Within LAK on r2SCAN geometries, a Ga atom (bonded to 4 O; to 5 O without the defect; 2.70 Å from the defect) at an O vacancy (charge +2; the missing O was bonded to 1 In, 1 Ga and 2 Zn; nearest metals Zn at 1.8 Å, Zn at 1.8 Å, Ga at 2.7 Å, In at 3.0 Å and Zn at 3.0 Å) in amorphous InGaZnO4 (cooled at 3 K/ps) (remark: such values missed their lab check; a learned potential made the glass; includes a lasting rearrangement of the glass) is found to have a ⁷¹Ga quadrupolar coupling constant C_Q of 16.2 MHz.